Calculated properties

TASK gives Mg2Zn4SeTe5 [P3m1] a hole effective mass mh* harmonically averaged over directions of 0.392 m0.
r2SCAN meta-GGA predicts that ordered In₀.₇₅Ga₀.₂₅P₀.₇₅As₀.₂₅ [Pmm2] has a mean atomic volume of 24.9 A^3/atom.